Q: What does DFT-PBEsol give for trigonal Mg3Se2Te (P3m1) (ε_biax = +0.75% in the (0001) plane)?
A: The a is 4.363 angstrom, the cell length c is 20.80 angstrom, the ρ_calc is 3.471 g/cm3, the average nearest-neighbour interatomic distance is 2.607 angstrom, the d_min(Mg–first shell) is 2.574 angstrom and the longest center-to-vertex distance in the Mg coordination polyhedron is 2.799 angstrom.

Task: estimate the PBE+U result for monoclinic Fe3LiCs2F12 (C2/m).
Answer: a 12.78 angstrom, unit cell dimension b 7.492 angstrom, cell length c 7.406 angstrom and lattice parameter β (conventional cell) 124.5 deg